Simulation summary

optB86b-vdW run on YSc2 [R-3m] finished: volume = 26 Å³ per atom